Calculated properties

Q: What does r²SCAN give for an O atom (bonded to 1 In and 2 Ga; 3.84 Å from the defect) at interstitial H (charge +1; as a hydroxyl; nearest metals In at 2.5 Å, In at 2.6 Å, In at 2.8 Å, Ga at 2.9 Å and In at 3.0 Å) in amorphous indium-gallium oxide (2:1 In:Ga) (remark: such values missed their lab check; a learned potential made the glass; includes a lasting rearrangement of the glass)?
A: The nuclear quadrupole coupling constant C_Q of ¹⁷O is 4.97 MHz and the quadrupolar asymmetry parameter η_Q is 0.83.

Task: estimate the LAK on r2SCAN geometries result for an O atom (bonded to 2 In and 2 Ga; 3.81 Å from the defect) at interstitial H (charge -1; as a hydroxyl; nearest metals Ga at 2.4 Å, In at 2.8 Å, Ga at 2.9 Å, Ga at 3.1 Å and Ga at 3.4 Å) in amorphous indium-gallium oxide (1:2 In:Ga) (remark: such values missed their lab check; a learned potential made the glass; metals trap two of the electrons, and in HSE06 such forms are almost never as stable as charge +1).
Answer: nuclear quadrupole coupling constant C_Q of ¹⁷O -2.00 MHz

Q: What does HSE06 on r2SCAN geometries give for an O atom (bonded to 2 Ga and 2 Zn at 1.87 to 2.23 Å) in amorphous phase of In-Ga-Zn-O with 1:4:1 cation stoichiometry (quenched sample no. 6, free of defects) (remark: such values missed their lab check; a learned potential made the glass)?
A: The nuclear quadrupole coupling constant C_Q of ¹⁷O is 4.26 MHz.

Q: What does HSE06 on r2SCAN geometries give for an O atom (bonded to 1 Ga and 2 Zn at 1.86 to 1.93 Å) in amorphous gallium-zinc oxide (5:1 Ga:Zn) (quenched sample no. 4, free of defects) (remark: such values missed their lab check; a learned potential made the glass)?
A: The nuclear quadrupole coupling constant C_Q of ¹⁷O is 5.48 MHz.

Q: What does HSE06 on r2SCAN geometries give for an O atom (neighbours Zn at 1.92 Å (which has 3 O), Zn at 1.93 Å (4 O), Zn at 1.97 Å (4 O), Zn at 2.13 Å (5 O); 3.31 Å from the defect) at an O vacancy (charge +2; the missing O was bonded to 1 In and 3 Zn; nearest metals Zn at 2.3 Å, In at 2.4 Å, Zn at 2.8 Å, Zn at 2.9 Å and Zn at 3.0 Å) in amorphous indium-zinc oxide (1:2 In:Zn) (remark: such values missed their lab check; a learned potential made the glass)?
A: The nuclear quadrupole coupling constant C_Q of ¹⁷O is 2.72 MHz and the quadrupolar asymmetry parameter η_Q is 0.61.

Task: estimate the r²SCAN result for an O atom (bonded to 2 In and 1 Ga; 3.19 Å from the defect) at interstitial H (charge +1; as a hydroxyl; nearest metals Ga at 2.4 Å, Ga at 2.7 Å, Ga at 2.7 Å, Ga at 3.4 Å and In at 3.5 Å) in amorphous In-Ga-Zn oxide (In:Ga:Zn = 2:3:1) (remark: such values missed their lab check; a learned potential made the glass).
Answer: nuclear quadrupole coupling constant C_Q of ¹⁷O 5.24 MHz and quadrupolar asymmetry parameter η_Q 0.35

Task: estimate the HSE06 on r2SCAN geometries result for an O atom (bonded to 3 Ga at 1.86 to 1.87 Å) in amorphous indium-gallium oxide (1:5 In:Ga) (quenched sample no. 3, free of defects) (remark: such values missed their lab check; a learned potential made the glass).
Answer: nuclear quadrupole coupling constant C_Q of ¹⁷O 6.16 MHz

Q: What does r²SCAN give for an O atom (bonded to 4 In; 3.50 Å from the defect) at interstitial H (charge +1; as a hydroxyl; nearest metals Zn at 2.5 Å, In at 2.6 Å, In at 2.6 Å, Zn at 2.7 Å and In at 2.8 Å) in amorphous In-Zn oxide (In:Zn = 2:1) (remark: such values missed their lab check; a learned potential made the glass; the sign means little, as η is near 1)?
A: The nuclear quadrupole coupling constant C_Q of ¹⁷O is -1.56 MHz and the quadrupolar asymmetry parameter η_Q is 0.90.

Task: estimate the r²SCAN result for an O atom (bonded to 4 Zn; 3.46 Å from the defect) at an O vacancy (charge +2; the missing O was bonded to 4 Zn; nearest metals Zn at 1.6 Å, Zn at 1.9 Å, Zn at 2.2 Å, Zn at 2.5 Å and Zn at 3.1 Å) in amorphous gallium-zinc oxide (1:5 Ga:Zn) (remark: such values missed their lab check; a learned potential made the glass; includes a lasting rearrangement of the glass).
Answer: nuclear quadrupole coupling constant C_Q of ¹⁷O -2.17 MHz and quadrupolar asymmetry parameter η_Q 0.75

Q: What does r²SCAN give for an O atom (bonded to 2 Ga and 1 Zn; 3.37 Å from the defect) at an O vacancy (charge 0; the missing O was bonded to 1 Ga and 3 Zn; nearest metals Zn at 1.7 Å, Zn at 1.8 Å, Zn at 1.9 Å, Ga at 3.0 Å and Zn at 3.2 Å) in amorphous gallium-zinc oxide (1:2 Ga:Zn) (remark: such values missed their lab check; a learned potential made the glass; includes a lasting rearrangement of the glass)?
A: The nuclear quadrupole coupling constant C_Q of ¹⁷O is 4.66 MHz and the quadrupolar asymmetry parameter η_Q is 0.77.

Q: What does r²SCAN give for an O atom (bonded to 1 In and 3 Ga; 2.91 Å from the defect) at an O vacancy holding one H (charge -1; as H on metal; the missing O was bonded to 2 In and 2 Ga; nearest metals Ga at 2.3 Å, In at 2.3 Å, Ga at 2.5 Å, In at 2.7 Å and Ga at 2.8 Å) in amorphous indium-gallium oxide (1:1 In:Ga) (remark: such values missed their lab check; a learned potential made the glass; it may ionize in a larger cell; metals trap two of the electrons, and in HSE06 such forms are almost never as stable as charge +1)?
A: The nuclear quadrupole coupling constant C_Q of ¹⁷O is 2.14 MHz and the quadrupolar asymmetry parameter η_Q is 0.10.

Q: What does HSE06 on r2SCAN geometries give for an O atom (bonded to 2 In and 2 Zn; 3.05 Å from the defect) at an O vacancy holding one H (charge -1; as H on metal; the missing O was bonded to 1 In, 1 Ga and 2 Zn; nearest metals In at 1.7 Å, Zn at 2.1 Å, Zn at 2.2 Å, Ga at 2.6 Å and Ga at 3.5 Å) in amorphous phase of In-Ga-Zn-O with 1:1:2 cation stoichiometry (remark: such values missed their lab check; a learned potential made the glass; metals trap two of the electrons, and in HSE06 such forms are almost never as stable as charge +1)?
A: The nuclear quadrupole coupling constant C_Q of ¹⁷O is -1.75 MHz.

Q: What does r²SCAN give for an O atom (bonded to 4 Zn; 3.32 Å from the defect) at an O vacancy (charge 0; the missing O was bonded to 2 In and 2 Zn; nearest metals In at 1.7 Å, Zn at 1.9 Å, Zn at 2.1 Å, In at 2.9 Å and Zn at 3.2 Å) in amorphous indium-zinc oxide (1:5 In:Zn) (remark: such values missed their lab check; a learned potential made the glass; it may ionize in a larger cell)?
A: The nuclear quadrupole coupling constant C_Q of ¹⁷O is -1.48 MHz and the quadrupolar asymmetry parameter η_Q is 0.81.

Task: estimate the r²SCAN result for an O atom (bonded to 1 In and 2 Ga at 1.88 to 2.11 Å) in amorphous indium-gallium oxide (3:1 In:Ga) (quenched sample no. 6, free of defects) (remark: such values missed their lab check; a learned potential made the glass).
Answer: nuclear quadrupole coupling constant C_Q of ¹⁷O 2.88 MHz and quadrupolar asymmetry parameter η_Q 0.46

Task: estimate the LAK on r2SCAN geometries result for an O atom (bonded to 2 Ga and 2 Zn; 3.93 Å from the defect) at interstitial H (charge +1; as a hydroxyl; nearest metals Zn at 2.4 Å, Zn at 2.5 Å, Ga at 2.6 Å, Zn at 2.7 Å and Ga at 3.0 Å) in amorphous gallium-zinc oxide (2:1 Ga:Zn) (remark: such values missed their lab check; a learned potential made the glass; includes a lasting rearrangement of the glass).
Answer: nuclear quadrupole coupling constant C_Q of ¹⁷O -2.61 MHz

Task: estimate the HSE06 on r2SCAN geometries result for an O atom (bonded to 1 In, 1 Ga and 2 Zn; 3.46 Å from the defect) at an O vacancy with one H 4.2 Å away (charge -1; as H on metal; the missing O was bonded to 2 In, 1 Ga and 1 Zn; the metals nearest to the vacant site are In at 1.6 Å, In at 2.0 Å, Zn at 2.2 Å, Ga at 3.3 Å and Ga at 3.4 Å) in a-InGaZnO4 (remark: such values missed their lab check; a learned potential made the glass; metals trap two of the electrons, and in HSE06 such forms are almost never as stable as charge +1).
Answer: nuclear quadrupole coupling constant C_Q of ¹⁷O -3.99 MHz

Q: What does HSE06 on r2SCAN geometries give for an O atom (bonded to 1 In and 3 Zn at 2.01 to 2.10 Å) in amorphous indium-zinc oxide (1:3 In:Zn) (quenched sample no. 6, free of defects) (remark: such values missed their lab check; a learned potential made the glass; the sign means little, as η is near 1)?
A: The nuclear quadrupole coupling constant C_Q of ¹⁷O is 2.38 MHz.

Q: What does HSE06 on r2SCAN geometries give for an O atom (bonded to 2 In and 2 Zn; 2.62 Å from the defect) at an O vacancy with one H 2.2 Å away (charge -1; as H on metal; the missing O was bonded to 3 In and 1 Ga; the metals nearest to the vacant site are Ga at 1.6 Å, In at 2.2 Å, In at 2.5 Å, In at 2.5 Å and Ga at 3.4 Å) in amorphous In-Ga-Zn oxide (In:Ga:Zn = 2:1:2) (remark: such values missed their lab check; a learned potential made the glass; it may ionize in a larger cell; metals trap two of the electrons, and in HSE06 such forms are almost never as stable as charge +1)?
A: The nuclear quadrupole coupling constant C_Q of ¹⁷O is 2.41 MHz.

Task: estimate the r²SCAN result for an O atom (bonded to 3 Ga at 1.86 to 2.09 Å) in amorphous Ga-Zn oxide (Ga:Zn = 1:1) (defect-free, quenched sample 7) (remark: such values missed their lab check; a learned potential made the glass; the sign means little, as η is near 1).
Answer: nuclear quadrupole coupling constant C_Q of ¹⁷O -4.01 MHz and quadrupolar asymmetry parameter η_Q 0.90

Task: estimate the r²SCAN result for an O atom (bonded to 1 In and 2 Ga; 2.64 Å from the defect) at interstitial H (charge +1; as a hydroxyl; nearest metals Zn at 2.3 Å, Ga at 2.5 Å, Ga at 2.6 Å, In at 2.6 Å and In at 2.9 Å) in amorphous In-Ga-Zn oxide (In:Ga:Zn = 2:1:3) (remark: such values missed their lab check; a learned potential made the glass).
Answer: nuclear quadrupole coupling constant C_Q of ¹⁷O 4.28 MHz and quadrupolar asymmetry parameter η_Q 0.24

Task: estimate the LAK on r2SCAN geometries result for an O atom (bonded to 1 In, 1 Ga and 2 Zn; 2.49 Å from the defect) at an O vacancy (charge 0; the missing O was bonded to 1 In, 1 Ga and 1 Zn; nearest metals Ga at 1.4 Å, Zn at 1.6 Å, In at 2.1 Å, Zn at 3.3 Å and Zn at 3.4 Å) in amorphous In-Ga-Zn oxide (In:Ga:Zn = 5:1:3) (remark: such values missed their lab check; a learned potential made the glass).
Answer: nuclear quadrupole coupling constant C_Q of ¹⁷O -2.18 MHz

Task: estimate the r²SCAN result for an O atom (bonded to 3 In; 2.70 Å from the defect) at interstitial H (charge +1; as a hydroxyl; nearest metals In at 2.6 Å, In at 2.8 Å, In at 2.9 Å, In at 2.9 Å and In at 3.1 Å) in amorphous indium-zinc oxide (5:1 In:Zn) (remark: such values missed their lab check; a learned potential made the glass).
Answer: nuclear quadrupole coupling constant C_Q of ¹⁷O 3.75 MHz and quadrupolar asymmetry parameter η_Q 0.56

Task: estimate the r²SCAN result for an O atom (bonded to 3 Ga; 3.11 Å from the defect) at an O vacancy (charge 0; the missing O was bonded to 2 Ga; nearest metals Ga at 1.4 Å, Ga at 1.6 Å, Ga at 2.7 Å, Ga at 3.6 Å and Ga at 3.6 Å) in a-Ga2O3 (remark: such values missed their lab check; a learned potential made the glass).
Answer: nuclear quadrupole coupling constant C_Q of ¹⁷O 5.65 MHz and quadrupolar asymmetry parameter η_Q 0.26

Q: What does HSE06 on r2SCAN geometries give for an O atom (bonded to 3 In and 1 Zn; 3.72 Å from the defect) at an O vacancy (charge 0; the missing O was bonded to 2 In and 1 Ga; nearest metals In at 1.5 Å, In at 1.8 Å, Ga at 2.2 Å, In at 3.6 Å and Ga at 3.7 Å) in amorphous In-Ga-Zn oxide (In:Ga:Zn = 3:2:1) (remark: such values missed their lab check; a learned potential made the glass; the structure isn't a minimum in HSE06)?
A: The nuclear quadrupole coupling constant C_Q of ¹⁷O is 3.66 MHz.

Q: What does r²SCAN give for an O atom (bonded to 1 In and 2 Ga; 3.95 Å from the defect) at an O vacancy holding one H (charge -1; as H on metal; the missing O was bonded to 1 In and 2 Zn; nearest metals Zn at 1.8 Å, Zn at 2.0 Å, In at 2.1 Å, In at 3.3 Å and Ga at 3.4 Å) in amorphous In-Ga-Zn oxide (In:Ga:Zn = 3:1:2) (remark: such values missed their lab check; a learned potential made the glass; it may ionize in a larger cell; metals trap two of the electrons, and in HSE06 such forms are almost never as stable as charge +1)?
A: The nuclear quadrupole coupling constant C_Q of ¹⁷O is 5.02 MHz and the quadrupolar asymmetry parameter η_Q is 0.45.

Q: What does r²SCAN give for an O atom (bonded to 2 In and 2 Ga; 2.93 Å from the defect) at an O vacancy with one H 2.6 Å away (charge -1; as H on metal; the missing O was bonded to 3 In and 1 Zn; the metals nearest to the vacant site are Ga at 1.7 Å, In at 1.7 Å, In at 2.5 Å, In at 2.9 Å and Zn at 3.2 Å) in amorphous phase of In-Ga-Zn-O with 4:1:1 cation stoichiometry (remark: such values missed their lab check; a learned potential made the glass; metals trap two of the electrons, and in HSE06 such forms are almost never as stable as charge +1)?
A: The nuclear quadrupole coupling constant C_Q of ¹⁷O is 3.41 MHz and the quadrupolar asymmetry parameter η_Q is 0.67.

Task: estimate the r²SCAN result for an O atom (bonded to 1 In, 1 Ga and 2 Zn; 3.27 Å from the defect) at an O vacancy with one H 3.4 Å away (charge -1; as H on metal; the missing O was bonded to 1 Ga and 2 Zn; the metals nearest to the vacant site are Zn at 1.6 Å, Zn at 1.7 Å, Zn at 2.1 Å, Zn at 2.2 Å and Zn at 3.3 Å) in amorphous phase of In-Ga-Zn-O with 1:1:4 cation stoichiometry (remark: such values missed their lab check; a learned potential made the glass; it may ionize in a larger cell; metals trap two of the electrons, and in HSE06 such forms are almost never as stable as charge +1; includes a lasting rearrangement of the glass; the sign means little, as η is near 1).
Answer: nuclear quadrupole coupling constant C_Q of ¹⁷O -3.25 MHz and quadrupolar asymmetry parameter η_Q 0.93

Q: What does r²SCAN give for an O atom (bonded to 4 In; 3.88 Å from the defect) at an O vacancy (charge +2; the missing O was bonded to 1 In, 1 Ga and 1 Zn; nearest metals In at 2.1 Å, Ga at 2.1 Å, Zn at 2.4 Å, In at 3.2 Å and Ga at 3.3 Å) in amorphous phase of In-Ga-Zn-O with 3:1:1 cation stoichiometry (remark: such values missed their lab check; a learned potential made the glass; the sign means little, as η is near 1)?
A: The nuclear quadrupole coupling constant C_Q of ¹⁷O is -3.42 MHz and the quadrupolar asymmetry parameter η_Q is 0.99.

Q: What does r²SCAN give for an O atom (of a hydroxyl; neighbours Zn at 2.08 Å (which has 4 O), In at 2.17 Å (6 O), Zn at 2.21 Å (6 O); H at 0.972 Å; 0.97 Å from the defect) at interstitial H (charge +1; as a hydroxyl; nearest metals Zn at 2.5 Å, In at 2.6 Å, Zn at 2.7 Å, Ga at 2.9 Å and Zn at 2.9 Å) in amorphous In-Ga-Zn oxide (In:Ga:Zn = 2:1:1) (remark: such values missed their lab check; a learned potential made the glass; includes a lasting rearrangement of the glass)?
A: The nuclear quadrupole coupling constant C_Q of ¹⁷O is -6.07 MHz and the quadrupolar asymmetry parameter η_Q is 0.71.

Q: What does r²SCAN give for an O atom (bonded to 2 Ga and 2 Zn; 3.68 Å from the defect) at an O vacancy (charge 0; the missing O was bonded to 2 Ga and 2 Zn; nearest metals Ga at 1.3 Å, Zn at 1.8 Å, Zn at 2.0 Å, Ga at 2.4 Å and Ga at 3.2 Å) in amorphous phase of In-Ga-Zn-O with 1:2:1 cation stoichiometry (remark: such values missed their lab check; a learned potential made the glass; includes a lasting rearrangement of the glass)?
A: The nuclear quadrupole coupling constant C_Q of ¹⁷O is 3.17 MHz and the quadrupolar asymmetry parameter η_Q is 0.49.